First-principles data

1. cubic AlRu4Si3 [Im-3m]: PBEsol, with faces that a learned potential relaxed and DFT didn't energy of formation of a 5 nm nanocrystal based on surface slabs optimised with an ML potential instead of DFT -0.488 eV/atom